First-principles data

According to r2SCAN+rVV10, a 4H SiC(10-10)/cubic ZnGa2O4(111) stack has a work of separation (WoS) of 3.61 J/m², a shortest interatomic distance across the interface of 1.62 angstrom and a dipole-induced potential shift at the interface of 2.55 eV.

At the r2SCAN+rVV10 level, a TiO2(100) (P4_2/mnm)/chalcopyrite AgGaTe2(110) stack shows a work of separation (WoS) of 0.48 J/m², a shortest interatomic distance across the interface of 1.94 angstrom and a dipole-induced potential shift at the interface of 0.18 eV.

At the r2SCAN+rVV10 level, a monoclinic LaTaO4(001)/cubic GaSb(110) stack shows a work of separation (WoS) of 0.46 J/m², a shortest interatomic distance across the interface of 1.89 angstrom and a dipole-induced potential shift at the interface of -1.19 eV.

At the r2SCAN+rVV10 level, a L10 NbIr(100)/monoclinic Al2O3(100) stack (remark: this method failed a lab check: work of separation) shows a work of separation (WoS) of 1.38 J/m².